First-principles data

Within r2SCAN, interstitial Cl in amorphous In-Ga-Zn-O with an In:Ga:Zn atomic ratio of 1:4:1 (at a site where it rests at charge -1 as a chloride ion, with Cl bonded to Ga at 2.37 Å, Ga at 2.40 Å, In at 2.93 Å, Fermi level at the conduction band minimum, against ½Cl2) (remark: a learned potential made the glass; not checked against measurements; one site in one model; includes a lasting rearrangement of the glass) is found to have an energy required to form the defect in charge state -1 of -0.26 eV.
Within HSE06, N on S's site in free-standing monolayer 1T-ZrS2 (remark: such sites, shapes and spins missed their lab check) is found to have a net magnetic moment from spin at q = +2 of 1 μB, a d_NN(N–S), q = +2 of 1.67 angstrom, a q_Bader(N), charge state +2 of -1.31 e, a net magnetic moment from spin at q = +1 of 0.0 μB, a d_NN(N–S), q = +1 of 1.76 angstrom and a q_Bader(N), charge state +1 of -1.44 e.
An O atom (bonded to 3 In and 1 Zn; 3.30 Å from the defect) at interstitial H (charge -1; as H on metal; nearest metals In at 1.8 Å, In at 2.0 Å, In at 2.4 Å, In at 3.2 Å and In at 3.6 Å) in a-In–Ga–Zn–O with cation ratio In:Ga:Zn = 4:1:1 was studied in r2SCAN (remark: not checked against measurements; a learned potential made the glass; the structure isn't a minimum in HSE06; usually not the lowest form at this charge; includes a lasting rearrangement of the glass; without the cell's charged background, about 0.2 eV higher per unit of positive charge; with the core hole its sign may differ), where its initial-state O 1s core-level shift (CLS) from the mean O binding energy in the defect-free film equals 0.46 eV and its initial-state O 1s core-level binding energy shift relative to the same atom in the defect-free structure equals 0.06 eV.
Within HSE06 on r2SCAN geometries, an O atom (bonded to 1 In, 2 Ga and 1 Zn at 1.88 to 2.45 Å) in a-InGaZnO4 (cooling rate 3 K/ps) (quenched, defect-free, sample ID 1) (remark: such values missed their lab check; a learned potential made the glass) is found to have a ¹⁷O quadrupolar coupling constant C_Q of -5.19 MHz.
the reaction CH3NCCH2* → CH3N* + CH2C* on Ru/Si-terminated CsCl-type RuSi(110) was studied in RPBE//rev-vdW-DF2, where its activation barrier relative to the adsorbed reactant equals 0.99 eV and its E_TS relative to the gas-phase reactant equals 0.48 eV.
Within RPA@PBEsol//r2SCAN+rVV10, H2O adsorbed on the clean In0.5Ga0.5As(110) surface (non-dissociative adsorption, θ = 0.69 nm⁻²) (remark: this method missed its lab check; the alloy is an ordered stand-in) is found to have an energy of adsorption, negative when adsorption is favorable of -0.72 eV.
A Zn atom (with a share of the trapped electrons; neighbours O at 1.93, 2.00 and 2.07 Å; nearest metal In at 2.54 Å; 1.54 Å from the defect) at an O vacancy (charge 0; the missing O was bonded to 1 In and 3 Zn; nearest metals In at 1.5 Å, Zn at 1.5 Å, Zn at 2.4 Å, Zn at 2.9 Å and In at 3.5 Å) in a-In–Ga–Zn–O with cation ratio In:Ga:Zn = 5:1:6 was studied in LAK ΔSCF on r2SCAN geometries (remark: not checked against measurements; a learned potential made the glass; it may ionize in a larger cell), where its Zn 2p chemical shift in binding energy, referenced to the average of all Zn sites in the defect-free film equals -0.28 eV.
Within r2SCAN+rVV10, the perovskite polymorph of SrTiO3 ((001) film coherently strained to LaNiO3, space group I4cm) (remark: not checked against measurements) is found to have a strain energy E_strain relative to the zero-stress cell of 56.8 meV per formula unit, an average in-plane stress σ_avg (> 0 for tension) of -7.1 GPa and an in-plane biaxial strain (tensile positive) of -2.35 %.
the vapor-phase oxidative addition (OA) step NiCl2 + NH3 → NiH(NH2)Cl2 was studied in PBE0-D3(BJ) on a saddle from the learned potential OrbMol-v2 (remark: not checked against measurements; DFT didn't confirm this saddle), where its transition-state electronic energy relative to the separated reactants (triplet path) equals 225.7 kJ/mol.
Within HSE06 on r2SCAN geometries, the prismatic SF lying in the (11-20) plane of hexagonal cadmium selenide (CdSe) (P6_3mc, no. 186) (displacement vector 1/2[1-101]) (remark: not checked against measurements) is found to have a fault energy per unit area of 212 mJ/m².
Within r2SCAN+rVV10, a Zn atom (in CH3Zn; bonded to C, and to 3 Ru of the surface) of reacted ZnMe2 (split into CH3Zn (on Ru) and CH3 (on Ru)) on clean Ru(0001) (surface coverage 0.99 nm⁻²) (remark: other products may be lower) is found to have a Zn-C bond distance of 1.94 angstrom, a min. Zn-Ru bond length (to surface) of 2.64 angstrom, a d_max(Zn–Ru) to the surface of 2.69 angstrom and a vertical distance above the highest heavy atom of the adsorbate-free surface of 2.2 angstrom.
Within PBEsol, Rh on Sc's site in L12 Al3Sc (Pm-3m) (remark: not checked against measurements) is found to have a formation energy relative to the unstrained crystal at -1.5% hydrostatic volume strain of -33 meV, a formation energy relative to the unstrained crystal at +1.5% hydrostatic volume strain of 29 meV, a change in defect formation energy at -2% biaxial strain in the (001) plane, most favorable orientation of -185 meV, a change in defect formation energy at +2% biaxial strain in the (001) plane, most favorable orientation of -24 meV, a formation energy at -1% strain under [100] uniaxial stress relative to the unstrained crystal, energetically most favourable orientation of -37 meV and a formation energy at +1% strain under [100] uniaxial stress relative to the unstrained crystal, energetically most favourable orientation of -32 meV.
the reaction [Ru(H2O)6]³⁺ + NH2OH ⇌ [Ru(NH2OH)(H2O)5]³⁺ + H2O in aqueous solution (ligand, in any protonation state: hydroxylamine) was studied in LC-ωPBE-D3(BJ)/SMD//B3LYP-D4 with no outer waters (remark: the same calculation in ωB97M-V/SMD missed its lab check; the method's mean absolute error on like measurements is 8.8 log units), where its log10 of the stability constant at 25 °C equals 10.9.
Within DLPNO-CCSD(T)/CBS//B3LYP-D4 plus ωB97M-V/SMD solvation, the aq. reaction producing SiF(OH)(GeH3)2 + H2 from SiHF(GeH3)2 + H2O (solutes in molecular (undissociated) form, 1 M in pure water, implicit solvation only) (remark: checked against only a few measurements) is found to have a Δ_rG(25 °C) of -74.9 kJ/mol.
Within B2GP-PLYP-D3(BJ)//ωB97X-D3(BJ), the gas-phase dissociation BMe3(NCMe) → BMe3 + MeCN (NCMe: acetonitrile) (remark: not checked against measurements) is found to have a bond strength (BDE, 0 K) of 0.13 eV.
Within rev-vdW-DF2, the reaction cyclo[CH(Si)CHCHCHCH]* → (Cp)* + Si* on Si-terminated C54-TiSi2(111) (remark: not checked against measurements; the surface itself rearranges) is found to have a reaction energy with each species adsorbed separately of -0.16 eV.
Within PBE0-D3(BJ) on r2SCAN+rVV10 geometries, the reaction Y-O + H2O → Y-OH + H-O of one molecule with one Y-O bond in glassy Y2O3 (at one 2.18 Å bond picked as typical, with the attacked Y bonded to 6 O, and the leaving O to 5 Y at angles of 85°, 103°, 118° and 150° to the bond) (remark: a learned potential made the glass; the molecule falls apart with no barrier; the attacked bond doesn't fully break) is found to have a calculated product-state energy gap of the cell at the Gamma point of 6.15 eV.
Within r2SCAN on r2SCAN+rVV10 geometries, the reaction Si-CH3 + H2O → Si-OH + CH4 of one molecule with one Si-CH3 bond in porous organosilicate glass (SiCOH) with two methyl groups to three Si (modelled as Si27C18O45H54) (mean over 3 typical bonds) (remark: the same calculation in r2SCAN+rVV10 missed its lab check on reaction energies; the glass is a bond-switching model) is found to have an energy of reaction (referenced to the free gas and pristine glass, with the byproduct desorbed to the gas phase, negative when favorable) of -1.21 eV.
Cl/Al(111) with 10.9 Cl atoms nm⁻² adsorbed on the originally clean surface (cell area 0.83 nm²) was studied in RPBE//r2SCAN+rVV10 (remark: a rebuilt layer, which a real surface needn't reach; r2SCAN+rVV10 missed its lab check on level shifts), where its electronic work function equals 5.58 eV and its Δφ vs. the unmodified surface equals 1.56 eV.
Within a collision-limit estimate on ωB97M-V//PBE0-D3(BJ), the gas-phase reaction ZrCp(NH2)3 → ZrCp(NH2)2 + NH2 (remark: not checked against measurements) is found to have an upper bound on log10(k∞/s⁻¹) at 200 °C of -24.8, an upper bound on log10(k∞/s⁻¹) at 300 °C of -17.2 and an upper bound on log10(k∞/s⁻¹) at 400 °C of -12.0.
(dimethylamino)trimethylsilane adsorbed on clean W(110) (1.13 nm² slab cell, gas phase at 10 Pa) was studied in transition-state theory on rev-vdW-DF2//r2SCAN+rVV10 (remark: this method missed its lab check on desorption), where its common logarithm of the fraction of sites occupied by the intact molecule at equilibrium at 250 °C, disregarding reactions equals -4.5.
Within LAK on r2SCAN geometries, a Ga atom (bonded to 4 O; 3.71 Å from the defect) at interstitial H (charge -1; as a hydroxyl; nearest metals In at 2.6 Å, Ga at 2.6 Å, In at 2.6 Å, Ga at 2.9 Å and Ga at 3.3 Å) in a-In–Ga–Zn–O with cation ratio In:Ga:Zn = 1:2:1 (remark: such values missed their lab check; a learned potential made the glass; metals trap two of the electrons, and in HSE06 such forms are almost never as stable as charge +1; includes a lasting rearrangement of the glass) is found to have a ⁷¹Ga quadrupole coupling constant (C_Q) of -16.5 MHz.
Within r2SCAN with spin–orbit coupling, Ta3Ga2 (P4/mbm) (r2SCAN structure) is found to have an a-axis ρ₀λ figure of merit in the constant-mean-free-path approximation of 30.4 ×10⁻¹⁶ Ω m², a ρλ along the c axis at constant λ of 11.6 ×10⁻¹⁶ Ω m² and a product of bulk resistivity and electron mean free path ρ_0λ (constant λ, conductivity averaged over directions) of 19.7 ×10⁻¹⁶ Ω m².
Within LAK, orthorhombic Al3Hf2 (Fdd2, no. 43) (r²SCAN meta-GGA geometry, axes labelled b, a, c from longest to shortest) is found to have a ballistic conductance per unit area across the (001) plane of 0.495 ×10¹⁵ S/m², a ballistic conductance per unit area across the (100) plane of 0.387 ×10¹⁵ S/m², a ballistic conductance per unit area across the (010) plane of 0.342 ×10¹⁵ S/m², a ballistic conductance per unit area across the (110) plane of 0.364 ×10¹⁵ S/m², a ballistic conductance per unit area across the (101) plane of 0.463 ×10¹⁵ S/m² and a ballistic conductance per unit area across the (011) plane of 0.474 ×10¹⁵ S/m².